Simulation summary

Crystal  Space group  Case  Method  Remark  Result
orthorhombic ordered CoP$_{0.5}$As$_{0.5}$  Pmc2$_{1}$  (001) biaxial strain, ε = -2.4%  PET-MAD-S 1.6 (machine-learned potential)  -  strain energy per atom 11.78 meV/atom; average in-plane stress (tensile positive) -6.705 GPa
quartz (SiO$_{2}$)  P3$_{2}$21  uniaxially strained by -1% along [11-20]  PET-MAD-S 1.6 (machine-learned potential)  -  strain energy per atom 0.281 meV/atom; stress along the uniaxial loading direction (positive for tension) -0.736 GPa
hexagonal ordered W$_{0.25}$Mo$_{0.75}$Te$_{2}$  P-6m2  uniaxially strained by -3% along [11-20]  rVV10  -  strain energy per atom 8.684 meV/atom; stress along the uniaxial loading direction (positive for tension) -3.615 GPa
NaLiNb2O6  R3  +1.5% shear strain between [0001] and [11-20]  DFT-PBE  -  strain energy per atom 0.171 meV/atom; shear stress σ$_{s}$ 0.300 GPa
clinopyroxene MgGeO$_{3}$  C2/c  uniaxial [001] strain of +3.6%, laterally clamped  PET-MAD-S 1.6 (machine-learned potential)  -  strain energy per atom 10.71 meV/atom; stress along the uniaxial loading direction (positive for tension) 8.565 GPa
WSeTe  -  sheet, +3% biaxial strain in its plane  Stillinger-Weber (force field)  -  strain energy per atom 22.59 meV/atom; average in-plane stress σ$_{2D}$ (+ tensile, − compressive) 3.367 N/m
monoclinic Al$_{5}$Cu$_{3}$AuAg  Cm  under biaxial strain of -3% in the (100) plane, other dimensions fixed  DFT-PBE  doubtful  strain energy per atom 23.88 meV/atom
WMoS4  -  sheet, -0.75% uniaxial strain in its plane, at right angles to a shortest lattice vector  DFT-r2SCAN  -  strain energy per atom 0.729 meV/atom; uniaxial membrane stress (negative in compression) -1.071 N/m